With HSE06+SOC, we obtain for positive charge carriers (holes) in ruthenium bromide (RuBr3) (#59) a Seebeck coefficient α for a doping density of 1e+18/cm³ at 300 K of 749 uV/K, a Seebeck coefficient α for a doping density of 1e+19/cm³ at 300 K of 551 uV/K, a Seebeck coefficient α for a doping density of 1e+20/cm³ at 300 K of 353 uV/K and a Seebeck coefficient α for a doping density of 1e+21/cm³ at 300 K of 162 uV/K.

Calculations on electrons as charge carriers in spinel MgGa2O4 (#227) with r²SCAN+SOC yield a Seebeck coefficient α for a doping density of 1e+18/cm³ at 300 K of -342 uV/K, a Seebeck coefficient α for a doping density of 1e+19/cm³ at 300 K of -159 uV/K and a Seebeck coefficient α for a doping density of 1e+20/cm³ at 300 K of -44 uV/K.